Calculated properties

When NbLiRb<sub>2</sub>Se<sub>4</sub> in Fddd is calculated with r2SCAN+rVV10, the electric field gradient V<sub>zz</sub> at Se is 1.10 ×10²¹ V/m² and the η of the EFG at Se is 0.49. When LaAgGe₂S₆ in C2/c, no. 15 is calculated with r²SCAN, the silver 4d occupation number per atom is 9.8, the centroid of the occupied Ag 4d PDOS (E<sub>VBM</sub> = 0) is -2.92 eV, the lanthanum 5d occupation number per atom is 1.7, the lanthanum 4f occupation number per atom is 0.2, the centroid of the occupied La 4f PDOS (E<sub>VBM</sub> = 0) is -1.45 eV and the germanium 4s occupation number per atom is 1.2. We ran r2SCAN shifted to the HSE06 gap on ytterbium pyrosilicate in C2/m and found that its refractive index n for 589 nm light polarised at 12° to the c axis is 1.65, its RI at 589 nm (along b) is 1.69 and its refractive index at 589 nm for light polarized at 25° to a is 1.70. Experiment gives Yb2Si2O7 (C2/m) a refractive index of 1.74 (at 589 nm, least principal value). When PuMg<sub>3</sub>N<sub>4</sub> in P2/c is calculated with HSE, the calculated E<sub>g</sub>^dir is 1.79 eV. We ran r²SCAN on AlCu<sub>2</sub>LaGe in P4/nmm and found that its nearest-neighbour bond length d(Cu–Ge) is 2.45 angstrom, its nearest-neighbour bond length d(Cu–Al) is 2.51 angstrom and its nearest-neighbour bond length d(La–Ge) is 3.18 angstrom. We ran HSE on BiKRb<sub>2</sub>Br<sub>6</sub> in P2<sub>1</sub>/c and found that its calculated E<sub>g</sub>^dir is 4.48 eV, its calculated band gap with SOC is 3.34 eV and its calculated direct gap E<sub>g</sub>,dir with spin-orbit coupling included is 3.41 eV. When ScBiNa<sub>2</sub>S<sub>4</sub> in P2/m is calculated with r²SCAN, the mean net atomic charge of Na from Bader analysis is 0.87 e, the mean net atomic charge of Bi from Bader analysis is 1.40 e, the mean net atomic charge of Sc from Bader analysis is 1.90 e and the mean net atomic charge of S from Bader analysis is -1.26 e. We ran r2SCAN+U on V<sub>2</sub>O<sub>3</sub>F in Imma and found that its conduction-band density-of-states effective mass is 0.89 mₑ, its conduction-band effective DOS at 300 K is 2.1e+19 cm^-3, its energy difference from the first conduction band to the next with the same spin is 0.30 eV, its ΔE from CBM to opposite-spin CBM is 1.23 eV, its hole effective mass is 2.7 mₑ and its density of states effective mass of holes is 2.7 mₑ. When Sc2MgPt in P4/mmm is calculated with r²SCAN, the elastic stiffness C11 is 141 GPa, the elastic stiffness C12 is 71.7 GPa, the elastic stiffness C13 is 58.0 GPa, the elastic stiffness C33 is 76.1 GPa, the elastic stiffness C44 is 53.3 GPa and the elastic stiffness C66 is 50.7 GPa. When InAuSc in P-62c is calculated with r²SCAN, the reflectance trough wavelength is 440 nm and the reflectivity at the dip wavelength is 43 %. When PuCeLi<sub>2</sub>Cl<sub>8</sub> in P2/m is calculated with r2SCAN+U, the nearest-neighbour bond length d(Li–Cl) is 2.61 angstrom, the nearest-neighbour bond length d(Pu–Cl) is 2.68 angstrom and the nearest-neighbour bond length d(Ce–Cl) is 2.71 angstrom. When C<sub>18</sub>H<sub>16</sub>N<sub>2</sub>O<sub>4</sub> in P-1 is calculated with r2SCAN+rVV10 shifted to the HSE06 gap, the refractive index n at 51° from [010] (λ = 589 nm) is 1.54, the refractive index at 589 nm for light polarized at 30° to a is 1.88 and the refractive index n for 589 nm light polarised at 44° to the c axis is 2.51.